First-principles data

r2SCAN molecular dynamics run on pristine Ge(100) in the p(2×2) buckled-dimer reconstruction after an uptake of 6.3 HCl nm⁻², recoil ejection of Cl from the surface, T = 0 K, cell area A = 1.28 nm², E_recoil = 4.796 eV, outward and ⊥ surface, outermost Cl bound to 1 surface Ge, single trajectory finished: height gained by the chlorine atom after 10.31 fs = 0.51 Å, height gained by the chlorine atom after 22.77 fs = 1.04 Å, height gained by the chlorine atom after 38.17 fs = 1.56 Å, height gained by the chlorine atom after 55.77 fs = 2.04 Å, height gained by the chlorine atom after 77.77 fs = 2.52 Å, height gained by the chlorine atom after 106.37 fs = 3.03 Å
RPBE//rev-vdW-DF2 run on MoCl4* → MoCl3* + Cl* on Mo(321) already carrying 12.6 × 10¹⁴ NH/cm², cell cross-section 1.11 nm^2 finished: transition-state destabilization relative to the clean surface, both energies referenced to the gas (positive = less stable) = 1.99 eV
r2SCAN on r2SCAN+rVV10 geometries run on unsupported 6-cation-layer (100) slab cleaved from ferroelectric o-Hf0.5Zr0.5O2 (Pca21), polarization along c, layer-ordered Hf/Zr, 1×2 surface cell, clean faces, 1 Be on Hf sites and 1 O vacancy per 51 Å², dopants in the surface cation layer on the side whose vacuum level was lower in the undoped film (remark: the same calculation in r2SCAN+rVV10 missed its lab check; the doped film is only metastable with the dopants in the middle; includes a rearrangement of a face with the dopants in the middle) finished: Be segregation energy from the middle of the slab, negative values favourable = -2.930 eV per Be
harmonic transition-state theory on RPBE//rev-vdW-DF2 run on SiHCl3(ads) → SiHCl2(ads) + Cl(ads) on RhSi(011) (MnP structure, b < a < c), Si termination, Si precoverage 12.6 nm⁻², cell cross-section 1.58 nm^2 (remark: the surface itself rearranges; the search may have missed a lower arrangement of the layer; the saddle is mainly another motion than the bond's breaking) finished: base-10 logarithm of the per-site reverse rate constant in s⁻¹ at 300 °C and unit coverages = -0.7
HSE06 run on beta-Ga2O3 in C2/m, Al on Ga's site next to Fe on Ga's site, charge 0, spin 5/2, on the Ga site with 6 O at a mean 2.00 Å and the Ga site with 6 O at a mean 2.00 Å, about C1 symmetry, nucleus: Ga with 4 O at 1.83 to 1.86 Å, 3.3 Å from the atom with the most spin (remark: the isotropic part lacks core polarization) finished: Fermi contact term for ⁶⁹Ga = 4.98 MHz, b(⁶⁹Ga) (axial hf term, A∥ = a + 2b) = 0.74 MHz
r2SCAN-D4/SMD//B3LYP-D4 run on the aqueous cleavage of the P-O bond of PO(OH)2-OPO(OH)2 (a cluster model of phosphosilicate glass) by F⁻, 3 further explicit waters, etchant at 1 mol/L, associative path (remark: this method missed its lab check; the change with temperature is unreliable) finished: common logarithm of the transition-state theory (TST) rate per bond per second in 1 molar etchant at 80 °C = -0.8
HSE06 run on wurtzite aluminum nitride, platinum at the aluminum position, charge -1, spin 1, about Cs symmetry, nucleus: N with 3 Al at 1.82 to 1.85 Å and 1 Pt at 2.17 Å, 2.17 Å from the atom with the most spin, mean of 2 alike finished: smallest-magnitude principal value of the ¹⁴N hyperfine tensor = 4.42 MHz, intermediate-magnitude principal value of the ¹⁴N hyperfine tensor = 5.66 MHz, largest-magnitude principal component of the nitrogen-14 hyperfine interaction = 16.5 MHz, core contribution to A_iso(¹⁴N) = -4.10 MHz
HSE06 run on N on O's site in amorphous In-Zn oxide (In:Zn = 1:2) (remark: a learned potential made the glass; not checked against measurements, and a related check on crystals missed; a single hole may be bound too weakly) finished: configurational standard deviation over sites of the effective U = 0.60 eV
HSE06 on r2SCAN geometries run on a-InZnO (In:Zn = 1:5), In atom (bonded to 5 O; to 4 O without the defect; 3.72 Å from the defect) at an O vacancy holding one H (charge -1; as H on metal; the missing O was bonded to 2 In and 2 Zn; nearest metals Zn at 1.8 Å, In at 2.3 Å, In at 2.4 Å, Zn at 2.7 Å and Zn at 3.6 Å) (remark: such values missed their lab check, which had only other elements; a learned potential made the glass; it may ionize in a larger cell; metals trap two of the electrons, and in HSE06 such forms are almost never as stable as charge +1) finished: ¹¹⁵In nuclear quadrupole coupling constant (C_Q) = -244 MHz
HSE06//r2SCAN+rVV10 run on pristine In0.5Ga0.5As(110) surface, 1.46 nm^2 surface supercell (remark: the alloy is an ordered stand-in) finished: HOMO level of the slab's upper half relative to vacuum = -5.28 eV, conduction band minimum of the slab's upper half relative to vacuum = -3.83 eV
LDA run on bilayer of GaSe-type GaInSe2 (Se-In-Ga-Se from the bottom) on GaSe-type GaInSe2 (Se-Ga-In-Se from the bottom) in AbbA AccA stacking, stacking order: bottom → top, anions: uppercase (remark: not checked against measurements) finished: E − E(AbbA BaaB) = 63.05 meV per unit cell, interlayer spacing d (between the facing atomic planes) = 3.680 Å
ωB97M-V//r2SCAN+rVV10 run on SiF4 adsorbed on bare wurtzite-phase ZnO(10-10), molecular adsorption, coverage 0.75 nm⁻² (remark: not checked against measurements) finished: E_ad (negative values indicate attraction to the surface) = -1.99 eV
LAK on r2SCAN geometries run on a-GaZnO (Ga:Zn = 1:2), O atom (bonded to 2 Ga and 2 Zn; 3.40 Å from the defect) at an O vacancy holding two H (charge +2; as one H on metal and a hydroxyl; the missing O was bonded to 2 Ga and 1 Zn; nearest metals Ga at 1.9 Å, Ga at 1.9 Å, Ga at 2.9 Å, Zn at 3.0 Å and Zn at 3.3 Å) (remark: such values missed their lab check; a learned potential made the glass) finished: NQCC C_Q for ¹⁷O = -2.21 MHz
optB88-vdW//rev-vdW-DF2 run on Ru(Me-amd)2(CO)2 adsorbed on Ru(0001) precovered with 5.7 NH per nm², 1.59 nm² cell, Me-amd: N,N'-dimethylacetamidinate (remark: the same calculation in rev-vdW-DF2 missed its lab check on clean surfaces) finished: adsorption energy, with more negative values meaning stronger binding = -3.28 eV, shift in adsorption energy vs. the clean surface (positive if weaker) = 1.33 eV
r²SCAN run on Mg substituting for Al at the Σ5 (310)[001] symmetric tilt grain boundary in L12 Al3Sc, 0.95 solute atoms per nm² (remark: not checked against measurements) finished: E_seg (best site, relative to the matching site in bulk Al3Sc, negative if bound) = -0.34 eV
r2SCAN on HSE06 geometries run on rutile germanium dioxide in P4_2/mnm, #136, chromium at the germanium position, charge -1, spin 3/2, about D2h symmetry, nucleus: Ge with 6 O at 1.86 to 1.94 Å, 3.41 Å from the atom with the most spin, mean of 4 alike (remark: the isotropic part lacks core polarization) finished: ⁷³Ge isotropic HF parameter a = -2.12 MHz, b(⁷³Ge) (hyperfine tensor with A∥ = a + 2b) = -0.10 MHz